Relaxed structures from a DFT study of an N vacancy near the interface of pseudomorphic Al0.5Ga0.5N on GaN(0001)

They can include metastable forms and reference structures, such as a clean host or a free molecule. Learned potentials proposed many of the starting structures, and made any amorphous part.

A periodic cell (Al40Ga120N159, charge -3), relaxed in r2SCAN:
319
Lattice="12.7344 0 0 0 11.0283 0 0 0 25.6158" pbc="T T T"
N 0.003 1.841 0.715
N 3.183 1.84 0.665
N 6.371 1.841 0.716
N 9.552 1.839 0.668
N 1.591 4.596 0.665
N 4.779 4.599 0.715
N 7.96 4.597 0.672
N 11.147 4.598 0.715
N -0.001 7.354 0.667
N 3.187 7.356 0.715
N 6.368 7.354 0.671
N 9.555 7.356 0.716
N 1.595 10.113 0.715
N 4.774 10.111 0.667
N 7.963 10.113 0.717
N 11.143 10.111 0.666
Ga 1.599 0.925 1.345
Ga 4.771 0.918 1.332
Ga 7.966 0.925 1.346
Ga 11.139 0.917 1.333
Ga 0.008 3.682 1.345
Ga 3.179 3.675 1.331
Ga 6.374 3.682 1.346
Ga 9.548 3.675 1.335
Ga 1.587 6.432 1.331
Ga 4.782 6.439 1.347
Ga 7.955 6.433 1.337
Ga 11.15 6.438 1.346
Ga 3.19 9.196 1.346
Ga 6.362 9.19 1.334
Ga 9.558 9.196 1.346
Ga 12.73 9.189 1.333
N 1.591 0.919 3.295
N 4.771 0.917 3.286
N 7.958 0.919 3.296
N 11.137 0.916 3.287
N -0.001 3.676 3.295
N 3.18 3.674 3.286
N 6.367 3.676 3.296
N 9.546 3.674 3.288
N 1.588 6.431 3.285
N 4.775 6.433 3.296
N 7.954 6.431 3.29
N 11.142 6.433 3.295
N 3.183 9.19 3.295
N 6.363 9.188 3.288
N 9.549 9.19 3.296
N 12.73 9.187 3.287
Ga 3.182 1.838 3.935
Ga 6.362 1.837 3.933
Ga 9.547 1.837 3.936
Ga 12.73 1.836 3.931
Ga 1.591 4.594 3.935
Ga 4.772 4.593 3.934
Ga 7.956 4.594 3.939
Ga 11.138 4.593 3.933
Ga 3.18 7.349 3.933
Ga 12.733 7.35 3.935
Ga 6.364 7.352 3.939
Ga 9.547 7.35 3.934
Ga 1.588 10.107 3.932
Ga 4.773 10.109 3.936
Ga 7.954 10.107 3.934
Ga 11.14 10.107 3.935
N 3.175 1.834 5.888
N 6.357 1.835 5.888
N 9.539 1.835 5.89
N 12.723 1.834 5.886
N 1.585 4.591 5.887
N 4.767 4.591 5.889
N 7.949 4.591 5.893
N 11.132 4.591 5.887
N 3.175 7.345 5.888
N 6.358 7.349 5.893
N 9.541 7.348 5.89
N 12.726 7.344 5.889
N 1.583 10.102 5.887
N 4.768 10.105 5.888
N 7.948 10.105 5.89
N 11.132 10.103 5.887
Ga 1.582 0.913 6.525
Ga 4.766 0.914 6.529
Ga 7.947 0.915 6.532
Ga 11.13 0.913 6.524
Ga 3.176 3.672 6.529
Ga 6.357 3.671 6.535
Ga 9.542 3.672 6.531
Ga 12.726 3.674 6.526
Ga 1.585 6.427 6.532
Ga 4.766 6.427 6.535
Ga 7.949 6.429 6.534
Ga 11.133 6.428 6.531
Ga 3.177 9.183 6.527
Ga 6.357 9.186 6.533
Ga 9.539 9.185 6.531
Ga 12.724 9.182 6.524
N 1.576 0.908 8.483
N 4.763 0.911 8.483
N 7.941 0.912 8.492
N 11.123 0.908 8.477
N 3.174 3.669 8.484
N 6.354 3.668 8.495
N 9.539 3.67 8.487
N 12.725 3.675 8.482
N 1.584 6.422 8.489
N 4.765 6.423 8.496
N 7.946 6.427 8.491
N 11.13 6.424 8.49
N 3.178 9.178 8.483
N 6.353 9.184 8.49
N 9.535 9.182 8.49
N 12.717 9.174 8.478
Ga 3.171 1.831 9.116
Ga 6.347 1.829 9.134
Ga 9.535 1.831 9.121
Ga 12.711 1.834 9.104
Ga 1.586 4.584 9.13
Ga 4.759 4.584 9.137
Ga 7.947 4.589 9.126
Ga 11.131 4.586 9.126
Ga 3.172 7.342 9.131
Ga 6.355 7.348 9.13
Ga 9.538 7.344 9.127
Ga 12.726 7.339 9.125
Ga 1.578 10.088 9.105
Ga 4.762 10.106 9.129
Ga 7.942 10.101 9.129
Ga 11.131 10.1 9.118
N 3.157 1.823 11.066
N 6.334 1.828 11.096
N 9.527 1.831 11.077
N 12.69 1.837 11.052
N 1.59 4.576 11.091
N 4.75 4.578 11.101
N 7.946 4.592 11.085
N 11.127 4.582 11.088
N 3.166 7.339 11.093
N 9.534 7.342 11.09
N 12.727 7.329 11.083
N 6.352 7.352 11.089
N 1.57 10.069 11.053
N 4.756 10.113 11.089
N 7.935 10.099 11.091
N 11.128 10.097 11.075
Ga 1.546 0.891 11.639
Ga 7.935 0.913 11.713
Ga 11.117 0.907 11.713
Ga 6.354 3.67 11.72
Ga 9.534 3.666 11.723
Ga 12.727 3.665 11.714
Ga 1.583 6.408 11.738
Ga 4.762 6.423 11.72
Ga 7.94 6.429 11.728
Ga 11.13 6.42 11.714
Ga 3.169 9.183 11.716
Ga 6.338 9.191 11.737
Ga 9.533 9.183 11.711
Ga 12.715 9.167 11.716
Ga 4.733 0.921 11.751
Ga 3.168 3.638 11.757
N 1.515 0.869 13.546
N 4.689 0.922 13.726
N 7.966 0.935 13.664
N 11.074 0.882 13.68
N 3.151 3.594 13.735
N 0.034 3.681 13.672
N 6.398 3.696 13.669
N 9.513 3.652 13.695
N 1.565 6.379 13.714
N 4.8 6.447 13.671
N 7.913 6.42 13.7
N 11.164 6.434 13.671
N 12.675 9.132 13.684
N 3.204 9.205 13.673
N 6.304 9.19 13.711
N 9.561 9.2 13.668
Ga 6.342 1.842 14.291
Al 9.529 1.83 14.268
Ga 12.706 1.816 14.259
Al 1.616 4.545 14.312
Ga 4.77 4.584 14.295
Al 7.954 4.598 14.274
Ga 11.147 4.579 14.284
Al -0.001 7.319 14.274
Ga 3.182 7.35 14.29
Ga 9.547 7.346 14.282
Al 6.351 7.366 14.279
Ga 1.562 10.085 14.262
Al 4.741 10.147 14.311
Ga 7.942 10.113 14.284
Al 11.127 10.092 14.261
Al 3.014 1.728 14.355
N 9.526 1.82 16.164
N 12.712 1.842 16.221
N 6.48 1.894 16.23
N 1.663 4.488 16.208
N 7.962 4.604 16.171
N 11.204 4.6 16.245
N 4.892 4.702 16.233
N 12.719 7.282 16.17
N 3.228 7.392 16.25
N 6.343 7.399 16.176
N 9.595 7.369 16.245
N 1.575 10.063 16.222
N 7.994 10.14 16.247
N 11.102 10.071 16.16
N 4.707 10.219 16.206
Al 1.608 0.911 16.614
Al 7.979 0.932 16.802
Ga 11.127 0.9 16.799
Al 0.051 3.654 16.795
Al 6.404 3.706 16.798
Ga 9.566 3.672 16.799
Ga 1.631 6.378 16.804
Al 11.159 6.418 16.801
Al 4.801 6.48 16.806
Ga 7.951 6.456 16.803
Ga 12.714 9.145 16.799
Al 3.185 9.232 16.796
Al 9.55 9.191 16.799
Ga 6.329 9.266 16.808
Ga 4.708 1.219 16.857
Ga 3.418 3.514 16.872
N 1.676 0.967 18.593
N 8.015 0.95 18.702
N 0.054 3.701 18.693
N 6.424 3.714 18.702
N 4.827 6.479 18.705
N 11.188 6.456 18.697
N 3.229 9.224 18.694
N 9.593 9.216 18.696
N 4.779 0.91 18.832
N 11.127 0.901 18.765
N 3.175 3.7 18.846
N 9.536 3.663 18.766
N 1.572 6.425 18.767
N 7.938 6.428 18.769
N 6.347 9.19 18.773
N 12.708 9.177 18.764
Ga 0.047 1.839 19.287
Al 9.567 1.842 19.329
Al 3.206 1.858 19.322
Ga 6.398 1.859 19.342
Al 1.604 4.606 19.33
Ga 4.809 4.626 19.347
Al 7.973 4.604 19.329
Ga 11.17 4.598 19.325
Al 0.009 7.356 19.324
Ga 3.2 7.372 19.326
Al 6.376 7.37 19.33
Ga 9.571 7.363 19.328
Ga 1.613 10.146 19.287
Al 4.783 10.123 19.327
Ga 7.976 10.126 19.331
Al 11.148 10.111 19.325
N 3.15 1.822 21.223
N 9.529 1.825 21.222
N 1.558 4.588 21.228
N 7.939 4.585 21.223
N 6.344 7.343 21.224
N 12.708 7.339 21.218
N 4.748 10.09 21.227
N 11.114 10.094 21.218
N 0.049 1.859 21.266
N 6.417 1.87 21.306
N 4.827 4.629 21.31
N 11.185 4.619 21.289
N 3.223 7.38 21.292
N 9.593 7.378 21.292
N 1.631 10.143 21.266
N 8.001 10.136 21.295
Ga 4.775 0.922 21.847
Ga 11.151 0.921 21.847
Ga 3.183 3.68 21.845
Ga 0.004 9.195 21.845
Al 3.192 9.204 21.85
Al 1.606 0.928 21.855
Al 7.977 0.93 21.863
Al 0.015 3.68 21.85
Al 6.387 3.69 21.867
Ga 9.554 3.678 21.858
Ga 1.591 6.436 21.858
Al 4.79 6.45 21.863
Ga 7.96 6.437 21.859
Al 11.158 6.441 21.856
Ga 6.366 9.195 21.86
Al 9.565 9.2 21.859
N 1.633 0.944 23.748
N 0.042 3.698 23.745
N 11.186 6.458 23.749
N 3.222 9.219 23.745
N 4.748 0.905 23.81
N 8.005 0.945 23.754
N 11.117 0.904 23.807
N 3.156 3.662 23.809
N 6.413 3.705 23.758
N 9.523 3.661 23.815
N 1.563 6.419 23.815
N 7.931 6.419 23.816
N 4.818 6.465 23.755
N 6.34 9.177 23.817
N 9.594 9.216 23.75
N 12.707 9.176 23.806
Ga 0.012 1.845 24.385
Al 3.187 1.842 24.386
Ga 6.378 1.846 24.384
Al 9.556 1.841 24.391
Al 1.595 4.597 24.386
Ga 4.785 4.605 24.383
Al 7.964 4.599 24.395
Ga 11.156 4.602 24.384
Al 0.003 7.356 24.389
Ga 3.193 7.364 24.384
Al 6.37 7.357 24.395
Ga 9.563 7.36 24.386
Ga 1.601 10.118 24.384
Al 4.776 10.114 24.387
Ga 7.971 10.117 24.387
Al 11.147 10.113 24.387

A periodic cell (Al40Ga120N159, charge -2, net moment 1 μB), relaxed in r2SCAN:
319
Lattice="12.7344 0 0 0 11.0283 0 0 0 25.6158" pbc="T T T"
N 0.004 1.841 0.72
N 3.183 1.84 0.67
N 6.371 1.841 0.72
N 9.552 1.839 0.673
N 1.591 4.596 0.67
N 4.779 4.599 0.719
N 7.96 4.597 0.677
N 11.147 4.599 0.719
N -0.001 7.354 0.672
N 3.187 7.357 0.72
N 6.368 7.354 0.676
N 9.555 7.356 0.721
N 1.595 10.113 0.719
N 4.774 10.111 0.672
N 7.963 10.113 0.721
N 11.143 10.111 0.671
Ga 1.599 0.924 1.345
Ga 4.771 0.918 1.332
Ga 7.966 0.925 1.346
Ga 11.139 0.918 1.333
Ga 0.007 3.682 1.345
Ga 3.18 3.675 1.331
Ga 6.374 3.682 1.346
Ga 9.548 3.675 1.335
Ga 1.588 6.432 1.331
Ga 4.782 6.439 1.346
Ga 7.955 6.433 1.337
Ga 11.15 6.439 1.346
Ga 3.19 9.196 1.346
Ga 6.362 9.19 1.334
Ga 9.558 9.196 1.346
Ga 12.73 9.189 1.333
N 1.591 0.919 3.297
N 4.771 0.917 3.289
N 7.957 0.919 3.298
N 11.137 0.917 3.29
N -0.001 3.676 3.297
N 3.18 3.674 3.288
N 6.367 3.677 3.298
N 9.546 3.674 3.291
N 1.588 6.431 3.288
N 4.775 6.433 3.298
N 7.954 6.431 3.293
N 11.141 6.433 3.297
N 3.183 9.19 3.298
N 6.362 9.188 3.291
N 9.549 9.19 3.298
N 12.729 9.187 3.289
Ga 3.182 1.838 3.934
Ga 6.363 1.837 3.932
Ga 9.547 1.838 3.935
Ga 12.73 1.836 3.93
Ga 1.591 4.595 3.933
Ga 4.772 4.594 3.933
Ga 7.956 4.594 3.938
Ga 11.138 4.593 3.931
Ga 3.18 7.349 3.932
Ga 12.733 7.35 3.934
Ga 6.364 7.352 3.938
Ga 9.547 7.35 3.933
Ga 1.588 10.107 3.931
Ga 4.773 10.109 3.935
Ga 7.954 10.108 3.933
Ga 11.139 10.108 3.933
N 3.176 1.834 5.888
N 6.358 1.835 5.888
N 9.54 1.835 5.889
N 12.724 1.834 5.886
N 1.586 4.591 5.886
N 4.768 4.591 5.889
N 7.95 4.591 5.893
N 11.133 4.591 5.886
N 3.176 7.345 5.887
N 6.359 7.349 5.893
N 9.542 7.348 5.889
N 12.727 7.344 5.888
N 1.583 10.102 5.886
N 4.769 10.105 5.888
N 7.949 10.105 5.889
N 11.133 10.103 5.886
Ga 1.582 0.913 6.524
Ga 4.767 0.914 6.527
Ga 7.947 0.915 6.53
Ga 11.131 0.913 6.522
Ga 3.176 3.672 6.527
Ga 6.357 3.671 6.533
Ga 9.542 3.672 6.529
Ga 12.727 3.674 6.524
Ga 1.585 6.427 6.53
Ga 4.767 6.427 6.533
Ga 7.95 6.429 6.532
Ga 11.134 6.428 6.529
Ga 3.178 9.183 6.525
Ga 6.358 9.186 6.531
Ga 9.54 9.185 6.529
Ga 12.724 9.182 6.523
N 1.576 0.908 8.479
N 4.763 0.911 8.48
N 7.941 0.912 8.488
N 11.123 0.908 8.473
N 3.174 3.669 8.48
N 6.354 3.668 8.492
N 9.539 3.67 8.484
N 12.725 3.675 8.478
N 1.584 6.422 8.486
N 4.765 6.423 8.492
N 7.946 6.427 8.487
N 11.13 6.425 8.487
N 3.178 9.178 8.479
N 6.353 9.184 8.487
N 9.535 9.182 8.486
N 12.717 9.175 8.475
Ga 3.172 1.831 9.114
Ga 6.348 1.829 9.132
Ga 9.535 1.831 9.119
Ga 12.711 1.834 9.102
Ga 1.586 4.584 9.128
Ga 4.759 4.584 9.135
Ga 7.948 4.589 9.124
Ga 11.131 4.586 9.124
Ga 3.172 7.343 9.129
Ga 6.355 7.348 9.128
Ga 9.538 7.344 9.126
Ga 12.726 7.339 9.123
Ga 1.578 10.088 9.103
Ga 4.762 10.106 9.127
Ga 7.942 10.101 9.127
Ga 11.131 10.1 9.116
N 12.691 1.837 11.047
N 1.571 10.069 11.048
N 3.158 1.823 11.061
N 6.336 1.828 11.09
N 9.528 1.831 11.072
N 1.591 4.576 11.085
N 4.751 4.578 11.095
N 7.947 4.592 11.079
N 11.128 4.582 11.083
N 3.167 7.338 11.088
N 9.535 7.342 11.084
N 12.727 7.329 11.078
N 6.353 7.352 11.084
N 4.757 10.112 11.083
N 7.936 10.099 11.085
N 11.129 10.097 11.07
Ga 1.547 0.891 11.639
Ga 4.734 0.92 11.748
Ga 7.936 0.913 11.712
Ga 11.118 0.907 11.712
Ga 6.354 3.67 11.718
Ga 9.535 3.666 11.722
Ga 12.727 3.665 11.712
Ga 1.583 6.409 11.736
Ga 4.762 6.423 11.719
Ga 7.941 6.428 11.726
Ga 11.131 6.421 11.713
Ga 3.17 9.182 11.714
Ga 6.339 9.191 11.736
Ga 9.534 9.183 11.71
Ga 12.716 9.168 11.715
Ga 3.168 3.638 11.755
N 1.517 0.87 13.545
N 4.691 0.921 13.719
N 7.966 0.935 13.66
N 11.075 0.883 13.675
N 3.151 3.594 13.729
N 0.033 3.681 13.667
N 6.397 3.696 13.664
N 9.512 3.652 13.69
N 1.565 6.379 13.708
N 4.8 6.447 13.666
N 7.914 6.42 13.694
N 11.164 6.434 13.666
N 12.676 9.132 13.679
N 3.204 9.204 13.668
N 6.304 9.189 13.705
N 9.561 9.199 13.663
Ga 6.342 1.842 14.29
Al 9.53 1.83 14.267
Ga 12.707 1.816 14.259
Al 1.616 4.545 14.311
Ga 4.77 4.584 14.295
Al 7.954 4.597 14.273
Ga 11.147 4.579 14.284
Ga 3.182 7.349 14.289
Ga 9.547 7.346 14.282
Al 12.733 7.319 14.273
Al 6.351 7.365 14.278
Ga 1.562 10.086 14.262
Al 4.741 10.146 14.31
Ga 7.942 10.113 14.284
Al 11.127 10.092 14.261
Al 3.018 1.728 14.351
N 9.525 1.82 16.162
N 12.713 1.842 16.218
N 6.476 1.894 16.228
N 1.662 4.488 16.205
N 7.962 4.604 16.169
N 11.203 4.6 16.243
N 4.89 4.7 16.231
N 12.719 7.282 16.168
N 3.227 7.391 16.247
N 6.342 7.398 16.174
N 9.594 7.369 16.243
N 1.575 10.062 16.22
N 7.994 10.14 16.244
N 11.102 10.071 16.158
N 4.707 10.217 16.203
Al 1.606 0.908 16.617
Al 7.977 0.932 16.803
Ga 11.127 0.9 16.8
Al 0.05 3.654 16.797
Al 6.404 3.706 16.799
Ga 9.565 3.671 16.801
Ga 1.63 6.379 16.805
Al 11.158 6.418 16.802
Al 4.801 6.479 16.807
Ga 7.951 6.455 16.804
Ga 12.714 9.144 16.8
Al 3.185 9.231 16.797
Al 9.55 9.191 16.8
Ga 6.329 9.265 16.81
Ga 4.706 1.216 16.858
Ga 3.415 3.518 16.875
N 1.675 0.966 18.594
N 8.014 0.95 18.702
N 0.053 3.701 18.695
N 6.423 3.714 18.703
N 4.826 6.478 18.706
N 11.188 6.456 18.698
N 3.228 9.223 18.696
N 9.592 9.216 18.697
N 4.777 0.91 18.832
N 11.127 0.901 18.766
N 3.175 3.701 18.848
N 9.535 3.663 18.767
N 1.571 6.425 18.768
N 7.937 6.428 18.769
N 6.346 9.189 18.773
N 12.707 9.177 18.765
Ga 0.046 1.839 19.29
Al 9.566 1.842 19.331
Al 3.205 1.858 19.324
Ga 6.397 1.859 19.344
Al 1.603 4.607 19.333
Al 7.972 4.604 19.331
Ga 11.169 4.598 19.327
Al 0.009 7.356 19.326
Ga 3.199 7.372 19.328
Al 6.376 7.37 19.332
Ga 9.57 7.363 19.33
Ga 1.613 10.145 19.289
Al 4.782 10.123 19.329
Ga 7.975 10.126 19.333
Al 11.147 10.111 19.328
Ga 4.808 4.626 19.35
N 3.15 1.823 21.227
N 9.529 1.825 21.225
N 1.558 4.588 21.232
N 7.938 4.585 21.227
N 6.344 7.343 21.227
N 12.707 7.34 21.222
N 4.748 10.091 21.23
N 11.114 10.094 21.221
N 0.049 1.859 21.27
N 6.417 1.87 21.309
N 4.827 4.629 21.314
N 11.185 4.619 21.293
N 3.222 7.38 21.296
N 9.593 7.378 21.295
N 1.63 10.143 21.269
N 8.001 10.136 21.298
Ga 4.775 0.922 21.849
Ga 11.15 0.921 21.849
Ga 3.183 3.681 21.847
Ga 0.003 9.195 21.847
Al 1.605 0.928 21.857
Al 7.976 0.93 21.865
Al 0.015 3.681 21.853
Al 6.386 3.69 21.87
Ga 9.554 3.678 21.86
Ga 1.591 6.436 21.86
Al 4.79 6.45 21.866
Ga 7.96 6.437 21.861
Al 11.158 6.441 21.858
Al 3.192 9.204 21.852
Ga 6.366 9.195 21.862
Al 9.564 9.2 21.861
N 1.632 0.944 23.753
N 4.747 0.905 23.815
N 8.004 0.945 23.759
N 11.116 0.904 23.812
N 0.041 3.698 23.751
N 3.156 3.662 23.814
N 6.413 3.705 23.763
N 9.523 3.662 23.82
N 1.563 6.42 23.82
N 7.931 6.419 23.821
N 4.817 6.465 23.76
N 11.185 6.458 23.754
N 3.221 9.219 23.75
N 6.339 9.177 23.822
N 9.594 9.216 23.756
N 12.707 9.176 23.811
Ga 0.011 1.845 24.385
Al 3.187 1.842 24.387
Ga 6.378 1.846 24.384
Al 9.556 1.841 24.392
Al 1.595 4.597 24.388
Ga 4.785 4.605 24.384
Al 7.964 4.599 24.397
Ga 11.155 4.602 24.384
Al 0.003 7.357 24.39
Ga 3.193 7.363 24.385
Al 6.37 7.357 24.396
Ga 9.563 7.36 24.386
Ga 1.601 10.118 24.385
Al 4.776 10.114 24.389
Ga 7.97 10.117 24.387
Al 11.147 10.113 24.389

A periodic cell (Al40Ga120N159, charge -1), relaxed in r2SCAN:
319
Lattice="12.7344 0 0 0 11.0283 0 0 0 25.6158" pbc="T T T"
N 0.003 1.841 0.725
N 3.183 1.84 0.676
N 6.371 1.841 0.725
N 9.552 1.839 0.679
N 1.591 4.596 0.676
N 4.779 4.599 0.725
N 7.96 4.597 0.683
N 11.147 4.599 0.724
N -0.001 7.354 0.677
N 3.187 7.357 0.725
N 6.368 7.354 0.682
N 9.555 7.356 0.726
N 1.595 10.113 0.724
N 4.774 10.111 0.677
N 7.963 10.113 0.726
N 11.143 10.111 0.676
Ga 1.599 0.924 1.344
Ga 4.771 0.918 1.332
Ga 7.966 0.924 1.346
Ga 11.139 0.918 1.333
Ga 0.007 3.681 1.345
Ga 3.18 3.675 1.331
Ga 6.373 3.682 1.346
Ga 9.548 3.675 1.334
Ga 1.588 6.432 1.331
Ga 4.782 6.439 1.346
Ga 7.955 6.433 1.337
Ga 11.149 6.438 1.345
Ga 3.19 9.196 1.346
Ga 6.363 9.19 1.334
Ga 9.558 9.196 1.346
Ga 12.73 9.189 1.333
N 1.591 0.919 3.3
N 4.77 0.917 3.292
N 7.957 0.919 3.301
N 11.137 0.917 3.293
N -0.001 3.677 3.3
N 3.179 3.674 3.292
N 6.366 3.677 3.301
N 9.545 3.674 3.294
N 1.587 6.431 3.291
N 4.775 6.433 3.301
N 7.954 6.431 3.296
N 11.141 6.433 3.3
N 3.183 9.19 3.301
N 6.362 9.188 3.294
N 9.549 9.19 3.301
N 12.729 9.187 3.292
Ga 3.181 1.838 3.932
Ga 6.363 1.837 3.931
Ga 9.547 1.838 3.933
Ga 12.73 1.836 3.929
Ga 1.59 4.595 3.932
Ga 4.772 4.594 3.931
Ga 7.956 4.594 3.936
Ga 11.138 4.594 3.93
Ga 3.18 7.349 3.93
Ga 12.732 7.35 3.933
Ga 6.364 7.352 3.936
Ga 9.547 7.35 3.932
Ga 1.588 10.107 3.929
Ga 4.773 10.109 3.933
Ga 7.954 10.108 3.931
Ga 11.139 10.108 3.932
N 3.176 1.834 5.887
N 6.359 1.835 5.887
N 9.54 1.835 5.888
N 12.725 1.834 5.885
N 1.586 4.591 5.886
N 4.769 4.591 5.888
N 7.951 4.591 5.892
N 11.134 4.591 5.886
N 3.177 7.345 5.887
N 6.359 7.348 5.892
N 9.543 7.347 5.889
N 12.728 7.344 5.887
N 1.584 10.102 5.885
N 4.769 10.105 5.887
N 7.95 10.105 5.888
N 11.133 10.103 5.886
Ga 1.583 0.913 6.521
Ga 4.768 0.914 6.525
Ga 7.948 0.915 6.528
Ga 11.132 0.913 6.52
Ga 3.177 3.672 6.525
Ga 6.358 3.671 6.531
Ga 9.543 3.672 6.527
Ga 12.727 3.674 6.521
Ga 1.586 6.427 6.528
Ga 4.767 6.427 6.531
Ga 7.951 6.429 6.529
Ga 11.134 6.428 6.527
Ga 3.178 9.183 6.522
Ga 6.358 9.186 6.529
Ga 9.541 9.185 6.527
Ga 12.725 9.182 6.52
N 1.576 0.908 8.475
N 4.763 0.911 8.475
N 7.941 0.912 8.484
N 11.123 0.908 8.469
N 3.173 3.669 8.476
N 6.354 3.669 8.487
N 9.539 3.67 8.48
N 12.725 3.675 8.474
N 1.583 6.423 8.481
N 4.765 6.423 8.488
N 7.946 6.427 8.483
N 11.13 6.425 8.482
N 3.178 9.178 8.475
N 6.353 9.184 8.482
N 9.535 9.182 8.482
N 12.717 9.175 8.47
Ga 3.171 1.831 9.112
Ga 6.348 1.829 9.129
Ga 9.536 1.831 9.117
Ga 12.711 1.834 9.1
Ga 1.586 4.584 9.126
Ga 4.759 4.584 9.132
Ga 7.948 4.589 9.122
Ga 11.131 4.586 9.122
Ga 3.171 7.343 9.127
Ga 6.355 7.348 9.126
Ga 9.538 7.344 9.123
Ga 12.726 7.339 9.121
Ga 1.578 10.088 9.101
Ga 4.762 10.106 9.124
Ga 7.943 10.101 9.125
Ga 11.131 10.1 9.114
N 12.693 1.837 11.042
N 1.572 10.069 11.043
N 3.159 1.823 11.055
N 6.338 1.828 11.083
N 9.529 1.831 11.067
N 1.591 4.576 11.079
N 4.753 4.578 11.088
N 7.948 4.592 11.073
N 11.129 4.583 11.077
N 3.168 7.338 11.081
N 9.536 7.342 11.078
N 12.728 7.329 11.073
N 6.354 7.351 11.078
N 4.758 10.111 11.076
N 7.937 10.099 11.079
N 11.129 10.096 11.064
Ga 1.548 0.891 11.639
Ga 4.736 0.919 11.745
Ga 7.937 0.913 11.711
Ga 11.119 0.907 11.711
Ga 6.355 3.67 11.717
Ga 9.536 3.666 11.721
Ga 12.728 3.664 11.711
Ga 1.584 6.409 11.735
Ga 4.763 6.422 11.717
Ga 7.941 6.428 11.725
Ga 11.132 6.421 11.712
Ga 3.171 9.182 11.712
Ga 6.34 9.191 11.734
Ga 9.534 9.183 11.709
Ga 12.717 9.168 11.714
Ga 3.169 3.638 11.753
N 1.518 0.871 13.543
N 4.693 0.919 13.711
N 7.967 0.935 13.655
N 11.075 0.883 13.67
N 3.152 3.594 13.723
N 0.033 3.681 13.662
N 6.398 3.696 13.659
N 9.513 3.652 13.684
N 1.565 6.379 13.702
N 4.8 6.446 13.661
N 7.914 6.42 13.689
N 11.164 6.434 13.661
N 12.676 9.132 13.674
N 3.204 9.204 13.662
N 6.305 9.188 13.699
N 9.561 9.199 13.658
Al 3.022 1.726 14.347
Ga 6.343 1.842 14.289
Al 9.53 1.83 14.267
Ga 12.708 1.816 14.259
Al 1.617 4.545 14.309
Ga 4.77 4.584 14.295
Al 7.955 4.597 14.272
Ga 11.147 4.579 14.284
Al -0.001 7.319 14.273
Ga 3.182 7.349 14.29
Ga 9.547 7.346 14.282
Al 6.352 7.365 14.278
Ga 1.563 10.086 14.263
Al 4.741 10.146 14.309
Ga 7.942 10.113 14.285
Al 11.128 10.092 14.261
N 9.524 1.82 16.16
N 12.716 1.842 16.216
N 6.471 1.894 16.225
N 1.662 4.488 16.203
N 7.962 4.604 16.166
N 11.203 4.599 16.24
N 4.891 4.7 16.229
N 12.719 7.281 16.166
N 3.227 7.391 16.245
N 6.343 7.397 16.172
N 9.594 7.369 16.24
N 1.575 10.06 16.218
N 7.993 10.14 16.241
N 11.102 10.071 16.156
N 4.707 10.216 16.201
Al 1.604 0.903 16.622
Al 7.975 0.933 16.804
Ga 11.127 0.9 16.802
Al 0.051 3.655 16.799
Al 6.404 3.707 16.8
Ga 9.565 3.671 16.803
Ga 1.63 6.379 16.808
Al 11.158 6.417 16.803
Al 4.802 6.48 16.808
Ga 7.951 6.455 16.806
Ga 12.713 9.143 16.803
Al 3.185 9.23 16.799
Al 9.55 9.191 16.801
Ga 6.329 9.265 16.811
Ga 4.7 1.216 16.858
Ga 3.414 3.524 16.879
N 1.675 0.966 18.595
N 8.013 0.95 18.703
N 0.053 3.702 18.696
N 6.423 3.714 18.704
N 4.826 6.478 18.707
N 11.187 6.456 18.7
N 3.228 9.223 18.697
N 9.592 9.216 18.698
N 4.775 0.911 18.831
N 11.126 0.901 18.766
N 9.535 3.664 18.768
N 1.571 6.425 18.77
N 7.937 6.428 18.77
N 6.346 9.19 18.774
N 12.707 9.177 18.767
N 3.175 3.702 18.851
Ga 0.045 1.84 19.292
Al 9.565 1.842 19.333
Al 3.204 1.859 19.327
Ga 6.396 1.859 19.346
Al 1.603 4.607 19.337
Al 7.972 4.605 19.334
Ga 11.169 4.598 19.33
Al 0.008 7.356 19.329
Ga 3.199 7.372 19.331
Al 6.376 7.371 19.334
Ga 9.57 7.363 19.333
Ga 1.612 10.144 19.292
Al 4.782 10.123 19.331
Ga 7.975 10.127 19.335
Al 11.147 10.111 19.33
Ga 4.809 4.627 19.354
N 3.15 1.823 21.231
N 9.528 1.825 21.229
N 1.557 4.588 21.237
N 7.938 4.585 21.23
N 6.344 7.343 21.232
N 12.707 7.34 21.226
N 4.748 10.091 21.234
N 11.114 10.095 21.226
N 0.048 1.859 21.274
N 6.416 1.87 21.313
N 4.827 4.629 21.319
N 11.184 4.619 21.297
N 3.222 7.38 21.3
N 9.592 7.378 21.299
N 1.63 10.143 21.273
N 8 10.137 21.302
Ga 3.183 3.681 21.849
Ga 0.003 9.196 21.849
Al 1.605 0.928 21.86
Ga 4.774 0.922 21.851
Al 7.976 0.93 21.867
Ga 11.15 0.922 21.851
Al 0.014 3.681 21.856
Al 6.386 3.69 21.873
Ga 9.553 3.679 21.862
Ga 1.59 6.437 21.862
Al 4.789 6.45 21.869
Ga 7.96 6.437 21.863
Al 11.157 6.441 21.861
Al 3.192 9.204 21.855
Ga 6.366 9.196 21.863
Al 9.563 9.2 21.863
N 1.631 0.944 23.759
N 4.747 0.906 23.821
N 8.004 0.945 23.764
N 11.116 0.905 23.817
N 0.041 3.698 23.757
N 3.155 3.663 23.82
N 6.412 3.704 23.769
N 9.523 3.662 23.825
N 1.562 6.42 23.826
N 7.931 6.419 23.826
N 4.817 6.465 23.766
N 11.185 6.458 23.759
N 3.221 9.219 23.756
N 6.339 9.177 23.827
N 9.593 9.216 23.761
N 12.707 9.176 23.816
Ga 0.01 1.844 24.386
Al 3.187 1.843 24.389
Ga 6.377 1.846 24.385
Al 9.556 1.841 24.394
Al 1.595 4.597 24.39
Ga 4.785 4.605 24.384
Al 7.964 4.6 24.399
Ga 11.155 4.602 24.385
Al 0.003 7.357 24.392
Ga 3.192 7.363 24.386
Al 6.37 7.357 24.398
Ga 9.562 7.36 24.387
Ga 1.6 10.118 24.385
Al 4.776 10.115 24.391
Ga 7.97 10.117 24.388
Al 11.147 10.113 24.39
